Calculated properties

At the LAK ΔSCF on r2SCAN geometries level, an O atom (of a hydroxyl; neighbours Zn at 2.00 Å (which has 4 O), Zn at 2.06 Å (4 O), Ga at 2.12 Å (3 O); H at 0.996 Å; 1.0 Å from the defect) at interstitial H (charge -1; as a hydroxyl; nearest metals Zn at 2.5 Å, Ga at 2.5 Å, Zn at 2.6 Å, Ga at 2.7 Å and Zn at 2.8 Å) in amorphous Ga-Zn oxide (Ga:Zn = 1:2) (remark: a learned potential made the glass; it may ionize in a larger cell; metals trap two of the electrons, and in HSE06 such forms are almost never as stable as charge +1; without the cell's charged background, about 0.2 eV higher per unit of positive charge) shows an O 1s chemical shift in binding energy, referenced to the average of all O sites in the defect-free film of 1.03 eV.
At the HSE06 ΔSCF level, an O atom (bonded to 2 Si at 1.63 Å with an angle of 139°; 2.1 Å from the defect's centre; 4.7 Å into the amorphous SiO2 from the interface at the N face (000-1) of GaN) at an O vacancy (charge 0; 4.1 Å into the amorphous SiO2 from the interface at the N face (000-1) of GaN) in a stack of GaN with SiO2 films on its polar faces (remark: atoms' shifts narrowly missed their lab check; one small model of the interface) shows a ΔEB(O 1s) referenced to the average line position inside the a-SiO2 layer without the defect of -0.24 eV.
According to r2SCAN ΔSCF, an O atom (neighbours Zn at 1.98 Å (which has 4 O), Ga at 2.05 Å (4 O), In at 2.12 Å (6 O), Zn at 2.13 Å (5 O); 2.41 Å from the defect) at interstitial H (charge -1; as H on metal; nearest metals Ga at 1.6 Å, In at 1.9 Å, Zn at 2.7 Å, Zn at 3.0 Å and Ga at 3.2 Å) in amorphous In-Ga-Zn-O (In:Ga:Zn = 2:1:3) (remark: not checked against measurements; a learned potential made the glass; usually not the lowest form at this charge; without the cell's charged background, about 0.2 eV higher per unit of positive charge) has an O 1s chemical shift in binding energy, referenced to the average of all O sites in the defect-free film of -0.78 eV.
According to LAK ΔSCF on r2SCAN geometries, an O atom (of a hydroxyl; neighbours Ga at 2.02 Å (which has 3 O), Zn at 2.03 Å (5 O), Ga at 2.12 Å (5 O); H at 0.997 Å; 1.0 Å from the defect) at interstitial H (charge -1; as a hydroxyl; nearest metals Ga at 2.5 Å, Zn at 2.5 Å, Zn at 2.6 Å, Ga at 2.7 Å and In at 2.9 Å) in amorphous In-Ga-Zn-O (In:Ga:Zn = 1:3:2) (remark: a learned potential made the glass; metals trap two of the electrons, and in HSE06 such forms are almost never as stable as charge +1; includes a lasting rearrangement of the glass; without the cell's charged background, about 0.2 eV higher per unit of positive charge) has an O 1s chemical shift in binding energy, referenced to the average of all O sites in the defect-free film of 0.47 eV.
According to LAK ΔSCF on r2SCAN geometries, an O atom (of a hydroxyl; neighbours Ga at 1.89 Å (which has 4 O), Ga at 2.03 Å (6 O); H at 0.974 Å; 0.97 Å from the defect) at interstitial H (charge +1; as a hydroxyl; nearest metals Ga at 2.3 Å, Ga at 2.5 Å, Ga at 2.5 Å, Ga at 2.7 Å and Ga at 3.2 Å) in amorphous In-Ga oxide (In:Ga = 1:5) (remark: a learned potential made the glass; without the cell's charged background, about 0.2 eV higher per unit of positive charge) has an O 1s chemical shift in binding energy, referenced to the average of all O sites in the defect-free film of 1.64 eV.
According to r2SCAN ΔSCF on r2SCAN+rVV10 geometries, a surface O atom (bonded to 3 La, and to Al of the adsorbate; 0.7 Å below the adsorbate-free surface's top heavy atom) beside the adsorbed product of the step O-H* + AlMe2(OiPr) → O-AlMe(OiPr)* + CH4 on hydroxylated (0001) surface of hexagonal La2O3 with 10.0 OH groups per nm² (surface coverage 0.83 nm⁻²) (remark: its lab check passed, but had no case like this; one of several forms of this termination; the surface is metastable, as it has a lower form; the substrate's O line converged slowly; the product may have lower forms; a little less sure, as it converged slowly) has a ΔBE(O 1s) vs. the substrate peak of 0.74 eV and a ΔBE_final(O 1s) vs. substrate peak of 0.61 eV.
At the LAK ΔSCF on r2SCAN geometries level, a random atom in amorphous In-Ga-O with In:Ga = 1:2 (no defects) (remark: not checked against measurements; a learned potential made the glass) shows an O 1s core-level shift (CLS) from the mean O 1s binding energy of the defect-free film, averaged over the 8 sites with 2 In and 2 Ga nearest neighbours of 0.02 eV, an O 1s core-level shift (CLS) from the mean O 1s binding energy of the defect-free film, averaged over the 4 sites with 3 In and 1 Ga nearest neighbours of -0.17 eV and an O 1s core-level shift (CLS) from the mean O 1s binding energy of the defect-free film, averaged over the 21 sites with 1 In and 2 Ga nearest neighbours of -0.06 eV.
At the HSE06 ΔSCF level, an O atom (bonded to 1 Si at 1.60 Å and 1 Al at 1.68 Å with an angle of 121°; bonded to the added Al; 4.3 Å into the amorphous SiO2 from the interface) at a Si dangling bond (backed by three O) with Al in place of the Si (charge 0; 3.2 Å into the amorphous SiO2 from the interface) in a stack of SiO2 on Si(001) (remark: atoms' shifts narrowly missed their lab check; one small model of the interface) shows a ΔEB(O 1s) referenced to the average line position inside the a-SiO2 layer without the defect of -0.73 eV.
At the PBEsol ΔSCF on r2SCAN+rVV10 geometries level, an O atom (in C2H4O; bonded to C, and to Si of the surface) of reacted MeCHO (turned into C3H7O (with CH3 from the slab, on Si)) on amorphous SiO2 with surface densities of 2.1 OSi(CH3)3 and 2.1 OH per nm² (surface coverage 0.69 nm⁻²) (remark: not checked against measurements; one small patch, and a learned potential made the glass; the surface is metastable, as it has a lower form; other products may be lower) shows a core-level O 1s binding-energy shift (relative to O bonded to C in gaseous MeCHO) of -1.93 eV.
According to PBEsol ΔSCF on r2SCAN+rVV10 geometries, an O atom (bonded to 4 Cu of the surface) of reacted N2O (split into N2 (on Cu) and O (on Cu)) on bare (100)-oriented copper surface (surface coverage 0.99 nm⁻²) (remark: not checked against measurements; other products may be lower) has an O 1s binding energy shift relative to O bonded to N in gas-phase N2O (work function of the adsorbate-free surface added) of -7.54 eV.
According to HSE06 ΔSCF on r2SCAN geometries, the Ga–Zr complex (Ga_Al–Zr_Al) in alpha-Al2O3 (charge -1, atom: O with 2 Al at 1.77 Å and 1 Zr at 2.05 Å, 2.1 Å from the defect) (remark: such values missed their lab check) has an O 1s core-electron binding energy shift (ΔCEBE) relative to the pristine lattice of -1.66 eV.
According to HSE06 ΔSCF on r2SCAN geometries, an O atom (neighbours Ga at 1.86 Å (which has 4 O), In at 2.18 Å (5 O), In at 2.41 Å (5 O), In at 2.42 Å (6 O); 2.45 Å from the defect) at interstitial H (charge -1; as H on metal; nearest metals In at 1.9 Å, In at 2.1 Å, Ga at 2.3 Å, Ga at 2.6 Å and In at 2.8 Å) in amorphous In-Ga-Zn-O (In:Ga:Zn = 10:1:1) (remark: not checked against measurements; a learned potential made the glass; usually not the lowest form at this charge; without the cell's charged background, about 0.2 eV higher per unit of positive charge) has an O 1s chemical shift in binding energy, referenced to the average of all O sites in the defect-free film of 0.33 eV.
According to PBEsol ΔSCF on HSE06 geometries, an O atom (bonded to 3 Al at 1.74 to 1.85 Å; 2.4 Å from the defect's centre; 3.0 Å into the amorphous Al2O3 from the interface) at an O vacancy (charge 0; 2.0 Å into the amorphous Al2O3 from the interface) in a stack of amorphous ZrO2 on an amorphous Al2O3 substrate (remark: atoms' shifts narrowly missed their lab check; one small model of the interface; includes this model's interface dipole) has a ΔEB(O 1s) referenced to the average line position inside the a-ZrO2 layer without the defect of 0.82 eV, an O 1s initial-state shift with respect to the average binding energy in the interior of the amorphous ZrO2 without the defect of -0.30 eV and a screening contribution to the O 1s binding-energy shift with respect to the average inside the a-ZrO2 without the defect of 1.12 eV.
According to r2SCAN ΔSCF, an O atom (neighbours Ga at 1.81 Å (which has 4 O), Ga at 1.92 Å (4 O), Zn at 2.05 Å (3 O); 2.45 Å from the defect) at interstitial H (charge -1; as H on metal; nearest metals Zn at 1.6 Å, Ga at 1.9 Å, Ga at 2.9 Å, Ga at 2.9 Å and Ga at 3.0 Å) in amorphous Ga-Zn-O with Ga:Zn = 2:1 (remark: not checked against measurements; a learned potential made the glass; usually not the lowest form at this charge; without the cell's charged background, about 0.2 eV higher per unit of positive charge) has an O 1s chemical shift in binding energy, referenced to the average of all O sites in the defect-free film of -0.85 eV.
According to PBEsol ΔSCF on r2SCAN geometries, an O atom (bonded to 1 Si at 1.62 Å and 1 La at 2.20 Å with an angle of 149°; bonded to the added La; 3.7 Å into the amorphous SiO2 from the electrode's outer plane) at La on Si's site (2.9 Å into the amorphous SiO2 from the electrode's outer plane) in a stack of TiN(001)/a-SiO2/TiN(001) MIM structure with 1.7 added oxygen atoms per nm² (remark: atoms' shifts narrowly missed their lab check; one small model of the interface; atoms move off their sites; the shift's zero is unsure by a few tenths of an eV) has an O 1s binding energy shift with respect to the average in defect-free amorphous SiO2 at 3–5.5 Å from the metal of -1.97 eV, an O 1s initial-state BE shift relative to the average for atoms between 3 and 5.5 Å from the metal in pristine amorphous SiO2 of -0.91 eV and a final-state contribution to the O 1s core-level shift relative to the average line 3 to 5.5 Å from the metal in defect-free amorphous SiO2 of -1.06 eV.
According to HSE06 ΔSCF on r2SCAN geometries, an O atom (neighbours Zn at 1.93 Å (which has 4 O), Zn at 1.96 Å (4 O), In at 2.16 Å (6 O), Zn at 2.28 Å (5 O); 3.98 Å from the defect) at an O vacancy (charge 0; the missing O was bonded to 1 In and 3 Zn; nearest metals Zn at 1.5 Å, Zn at 1.7 Å, Zn at 1.8 Å, In at 2.8 Å and In at 2.9 Å) in amorphous In-Zn-O with In:Zn = 1:2 (remark: not checked against measurements; a learned potential made the glass) has an O 1s chemical shift in binding energy, referenced to the average of all O sites in the defect-free film of -0.18 eV.
At the HSE06 ΔSCF on r2SCAN geometries level, the C–Ca complex (C_O–Ca_Zr) in monoclinic ZrO2 (P21/c) (charge -2, on the O site with 3 Zr at 2.05 to 2.16 Å, atom: O with 2 Zr at 1.98 to 2.11 Å and 1 Ca at 2.22 Å, 2.2 Å from the defect) (remark: such values missed their lab check) shows an O 1s XPS chemical shift vs. the equivalent site in the defect-free crystal of -0.83 eV and an O 1s core-level shift with respect to the site-averaged pristine bulk value of -1.08 eV.
According to r2SCAN ΔSCF on r2SCAN+rVV10 geometries, an O atom (in CHO2; bonded to C, and to 2 Y of the surface) of reacted HCOOH (split into CHO2 (on Y) and H (on O)) on hydroxylated bixbyite Y2O3(111), with 3.1 bridging OH per nm² (coverage 0.52 per nm²) (remark: not checked against measurements; other products may be lower) has an O 1s binding energy shift relative to O bonded to C in gas-phase HCOOH of -2.77 eV, an initial-state contribution to the O 1s core-level shift relative to O bonded to C in gas-phase HCOOH of -0.83 eV and a final-state contribution to the O 1s core-level shift relative to O bonded to C in gas-phase HCOOH of -1.94 eV.
According to HSE06 ΔSCF on r2SCAN+rVV10 geometries, an O atom (bonded to Ru) of intact adsorbed RuO4 on pristine monoclinic HfO2(001) (surface coverage 0.95 nm⁻²) (remark: not checked against measurements; the surface is metastable, as it has a lower form; a bond of the surface opens; less sure, as electrons probably drifted into a level that the hole pulls down) has an O 1s binding energy shift relative to O bonded to Ru in gas-phase RuO4 of -1.30 eV.
At the PBEsol ΔSCF on r2SCAN geometries level, the vacancy–H complex (V_Si–H_i) in ZrSiO4 (I41/amd) (charge -3, atom: O with 2 Zr at 1.92 to 2.04 Å, 1.7 Å from the defect) (remark: such values missed their lab check) shows an O 1s core-electron binding energy shift (ΔCEBE) relative to the pristine lattice of -2.82 eV.
At the HSE06 ΔSCF level, an O atom (bonded to 2 Al at 1.78 to 1.82 Å and 1 Zn at 1.88 Å; bonded to the added Al; 1.2 Å into the amorphous HfO2 from the interface) at an O vacancy with 2 Al in place of 2 Hf beside it (charge 0; 1.1 Å into the amorphous HfO2 from the interface) in a stack of amorphous HfO2 on amorphous In3GaZn2O8 (remark: atoms' shifts narrowly missed their lab check; one small model of the interface; includes a wider rearrangement of the stack; atoms move off their sites) shows a ΔEB(O 1s) referenced to the average line position inside the a-HfO2 layer without the defect of -0.12 eV.
According to HSE06 ΔSCF on r2SCAN+rVV10 geometries, an O atom (in C5H5MgO3; bonded to C and O; one of 2 alike) of the adsorbed product of the step O-Mg(C5H5)* + O3 → O-Mg(C5H5O3)* (earlier: MgCp2 binds at O-H and loses Cp as CpH) on MgO(111) after surface hydroxylation, with 13.1 OH/nm² in bridging positions (surface coverage 1.09 nm⁻²) (remark: not checked against measurements; the product may have lower forms; less sure, as electrons probably drifted into a level that the hole pulls down) has a chemical shift ΔEb of the oxygen 1s binding energy relative to oxygen bonded to oxygen in O3 vapour of -5.43 eV.
According to r2SCAN ΔSCF, an O atom (neighbours In at 2.00 Å (which has 4 O), In at 2.08 Å (5 O), In at 2.11 Å (5 O)) in amorphous In-Zn-O with In:Zn = 2:1 (pristine structure from quench run 7) (remark: not checked against measurements; a learned potential made the glass) has an O 1s chemical shift in binding energy, referenced to the average of all O sites in the defect-free film of 0.05 eV.
At the PBEsol ΔSCF on r2SCAN geometries level, the C–O complex (C_As–O_As) in B3 AlAs (charge 0, atom: O with 3 Al at 1.92 to 1.93 Å, part of the defect) (remark: such values missed their lab check; one k-point can split like atoms by about 0.3 eV) shows an O 1s core-level binding energy shift relative to substitutional O on the As site in charge state +1 of -0.26 eV.
At the HSE06 ΔSCF on r2SCAN geometries level, an O atom (of a hydroxyl; neighbours Zn at 2.01 Å (which has 4 O), Zn at 2.06 Å (3 O), Zn at 2.08 Å (5 O); H at 1.025 Å; 1.03 Å from the defect) at interstitial H (charge -1; as a hydroxyl; nearest metals Zn at 2.3 Å, Zn at 2.5 Å, Zn at 2.5 Å, Zn at 2.6 Å and Zn at 2.9 Å) in amorphous In-Ga-Zn-O (In:Ga:Zn = 1:1:4) (remark: a learned potential made the glass; metals trap two of the electrons, and in HSE06 such forms are almost never as stable as charge +1; includes a lasting rearrangement of the glass; without the cell's charged background, about 0.2 eV higher per unit of positive charge) shows an O 1s chemical shift in binding energy, referenced to the average of all O sites in the defect-free film of 0.96 eV.
At the r2SCAN ΔSCF on HSE06 geometries level, an O atom (bonded to 2 Ga at 1.86 to 1.93 Å and 1 Hf at 2.09 Å; 2.9 Å from the defect's centre; 0.7 Å into the amorphous InGa3Zn2O8 from the interface) at a Ga vacancy with added 2 H (charge -1; 2.9 Å into the amorphous InGa3Zn2O8 from the interface) in a stack of amorphous HfO2 on an amorphous InGa3Zn2O8 substrate (remark: atoms' shifts narrowly missed their lab check; one small model of the interface; includes a wider rearrangement of the stack) shows a ΔEB(O 1s) referenced to the average line position inside the a-InGa3Zn2O8 layer without the defect of -0.05 eV.
At the PBEsol ΔSCF on r2SCAN+rVV10 geometries level, an O atom (in C5H7O2; bonded to C; accepting 2 H bonds from O) of reacted acetylacetone (enol) (split into C5H7O2 (on Ga) and H (on O)) on hydroxylated β-Ga2O3(010) at a terminal OH coverage of 5.8 nm⁻² and a bridging OH coverage of 5.8 nm⁻² (surface coverage 0.73 nm⁻²) (remark: not checked against measurements; other products may be lower) shows an O 1s core-electron binding energy (CEBE) shift referenced to O attached to C in an isolated Hacac molecule of -0.48 eV.
At the r2SCAN ΔSCF on HSE06 geometries level, an O atom (bonded to 1 H at 0.98 Å, 1 Zn at 1.97 Å, 1 Ga at 1.98 Å and 1 In at 2.45 Å; bonded to the added H; 1.6 Å into the amorphous In3GaZn2O8 from the interface) at an In vacancy with added 2 H (charge +1; 1.5 Å into the amorphous In3GaZn2O8 from the interface) in a stack of amorphous Al2O3 on an amorphous In3GaZn2O8 substrate (remark: atoms' shifts narrowly missed their lab check; one small model of the interface; includes a wider rearrangement of the stack) shows a defect-induced shift in the O 1s binding energy of the same atom of 2.33 eV.
At the r2SCAN ΔSCF on HSE06 geometries level, an O atom (bonded to 2 Zn at 1.94 to 2.06 Å, 1 Ga at 1.97 Å and 1 In at 2.14 Å; 2.8 Å from the defect's centre; 3.4 Å into the amorphous InGaZnO4 from the interface) at an O vacancy with added N (charge -1; 0.9 Å into the amorphous InGaZnO4 from the interface) in a stack of amorphous SiO2 on an amorphous InGaZnO4 substrate (remark: atoms' shifts narrowly missed their lab check; one small model of the interface) shows a defect-induced shift in the O 1s binding energy of the same atom of -0.56 eV.
At the PBEsol ΔSCF on r2SCAN+rVV10 geometries level, an O atom (in C2H5O; bonded to C, and to 3 Zn of the surface) of the adsorbed product of the step OH* + EtOH → OEt* + H2O on hydroxylated wurtzite ZnO(0001) (5.6 bridging OH/nm²) (surface coverage 0.92 nm⁻²) (remark: not checked against measurements; the slab has an unscreened polarization field; the product may have lower forms) shows a core-level O 1s binding-energy shift relative to O bonded to H and C in gaseous EtOH of -4.43 eV.
At the r2SCAN ΔSCF on r2SCAN+rVV10 geometries level, an O atom (in HOZn; bonded to H and Zn; accepting an H bond from O) of the adsorbed product of the step O-ZnEt* + H2O → O-Zn(OH)* + C2H6 (earlier: ZnEt2 binds at O-H and loses Et as C2H6) on hydroxylated bixbyite In2O3(111), with 3.4 bridging OH per nm² (coverage 0.56 per nm²) (remark: not checked against measurements; the product may have lower forms) shows an O 1s CLS relative to O coordinated to 2 H in an isolated H2O molecule of -3.73 eV, an initial-state component of the O 1s binding energy shift with respect to O coordinated by 2 H atoms in gaseous H2O of -0.85 eV and a screening term in ΔEB(O 1s) relative to O bound to 2 H in H2O(g) of -2.88 eV.
At the PBEsol ΔSCF on HSE06 geometries level, an O atom (bonded to 4 Al at 1.81 to 2.13 Å; 2.3 Å from the defect's centre; 5.0 Å into the amorphous Al2O3 from the interface at the Si face (0001) of 4H-SiC) at an O vacancy (charge 0; 5.3 Å into the amorphous Al2O3 from the interface at the C face (000-1) of 4H-SiC) in a stack of Al2O3 on 4H-SiC(0001) (remark: atoms' shifts narrowly missed their lab check; one small model of the interface; not converged with the cell's size) shows a defect-induced shift in the O 1s binding energy of the same atom of 0.11 eV and an O 1s binding-energy shift excluding final-state screening, vs. the same atom with no defect of 0.33 eV.